ordered Hf0.5Ti1.5CS (space group #156) | r2SCAN | shear modulus 140 GPa | Young's modulus 335 GPa | Poisson ratio 0.20 | density 6.51 g/cm³ | hydrostatic bulk modulus 184 GPa | universal anisotropy index 0.06
AmO8Th3 (space group #166) | r2SCAN | electrons per atom (filled shells, Th 6d) 1.3 | band centre from the valence band top (filled shells, Th 6d) -3.76 eV | electrons per atom (filled shells, Th 5f) 0.6 | band centre from the valence band top (filled shells, Th 5f) -2.45 eV | electrons per atom (filled shells, Am 6d) 1.3 | band centre from the valence band top (filled shells, Am 6d) -3.59 eV